{"compound": "SrSiN2", "space_group": "C2/c", "method": "DFT (r2SCAN)", "first-neighbor distance r(Si–N) [angstrom]": 1.75, "first-neighbor distance r(Sr–N) [angstrom]": 2.57}
{"compound": "CuFeF5", "space_group": "P-1", "method": "r2SCAN+U", "first-neighbor distance r(Cu–F) [angstrom]": 1.86, "first-neighbor distance r(Fe–F) [angstrom]": 1.92}